{"compound": "Ti-Au-Zn compound TiAuZn2", "space_group": "P4/mmm", "method": "DFT (r2SCAN)", "D_calc [g/cm^3]": 10.04, "average nearest-neighbour interatomic distance [Å]": 2.771, "unit cell dimension a [Å]": 3.918, "unit-cell parameter c [Å]": 4.047, "Zn-site bond length averaged over the 12 nearest neighbours [Å]": 2.801}
{"compound": "YCu2Sn", "space_group": "Fm-3m", "method": "AM05", "calculated band gap Eg [eV]": 0.00}